DFT results

Compound; Symmetry; Theory; Computed band gap [eV]
CaGeTe₂; Pm; r2SCAN+rVV10; 1.08